First-principles data

P-substituted γ-InSe (R3m, 2% P on the Se site, 3.4×10²⁰ cm⁻³) (bulk layered, fixed cell of the undoped crystal (r2SCAN+rVV10), periodic neutral dopants, lower-half site (along z) with 3 In nearest neighbors, 3m site, SOC excluded) was studied in LAK on r²SCAN+rVV10 geometries (remark: not checked against measurements), where its calculated band gap of the undoped host equals 1.152 eV.